DFT results

formula & space group & case & method & remark & result \\
\hline
rutile GeO$_{2}$ & - & Cl at the O position, on 1 of 16 sublattice sites & r2SCAN+rVV10 & doubtful: it includes the strain energy of another functional's geometry & substitution energy E$_{sub}$ 5.69 eV \\
GeBi$_{2}$Se$_{2}$Te$_{2}$ & R3m & - & PET-OMAD-S (machine-learned potential) & doubtful: it includes the strain energy of another functional's geometry & formation energy from the elements -0.22 eV atom⁻¹ \\
ordered Zr$_{0.5}$Ti$_{0.5}$GeSi & F222 & - & PET-OMAD-S (machine-learned potential) & - & cell volume per atom 15.9 Å³/atom \\
zinc-blende AlP & F-43m & - & PET-MAD-S 1.6+D3(BJ) (machine-learned potential) & - & cell volume per atom 20.2 Å³/atom \\